Simulation summary

r2SCAN gives La2PAs in R-3m, #166 a shear modulus (Hill average) of 45.73 GPa, a Young's modulus (Hill average) of 113.4 GPa, an elastic constant C11 of 130.1 GPa, an elastic constant C12 of 38.53 GPa, an elastic constant C13 of 49.29 GPa and an elastic constant C33 of 119.5 GPa.
r2SCAN gives Mg2CdO3 in P-3m1, #164 (remark: without LO-TO splitting) a top optical phonon of 600 cm⁻¹.
r2SCAN+rVV10 predicts that Mg3Mn2HgS6 in P3m1, #156 (remark: not the ground state) has a volume of 22.8 Å³ per atom.
r2SCAN gives InNiCu2Sn8 in I4/mmm, #139 a density of 7.306 g/cm³, a mean distance to the nearest neighbour of 2.774 Å, a lattice constant a of 6.660 Å, a lattice constant c of 12.81 Å and a mean distance from the Ni site to its 8 nearest neighbours of 2.736 Å.
r2SCAN predicts that Ca3Al2S6 in R3, #146 has a static permittivity of 8.1.
rMS-RPBEl predicts that Cu2In in Fd-3m, #227 has a calculated band gap of 0.00 eV.
PET-MAD-S 1.6+D3(BJ) (machine-learned potential) gives WMo2S2Se4 in Cm (+2.4% uniaxial strain along [010]) a lowest optical phonon at the zone centre (negative if imaginary) of 94.68 cm⁻¹.
HSE06 gives Nd2Ru2GeSi in P4mm (at 4 GPa) a volume of 19.9 Å³ per atom.